* low-cristobalite SiO2(101) with 4.9 single silanol groups per square nanometre, reaction O-H* + GaMe3 → O-GaMe2* + CH4 (first ligand exchange), 1.63 nm² slab cell: r2SCAN+rVV10 length of the new Ga-O bond in the product 1.83 Å